Simulation summary

Crystal	Symmetry	System	Theory	Work function [eV]
tetragonal TiSiSb (100)	P4/nmm	10.8-Å-thick slab	r²SCAN+D3(BJ)-ATM	4.33
Ba4CaAg	P4/mmm	(110) surface, 11.6 Å film	HISS	2.33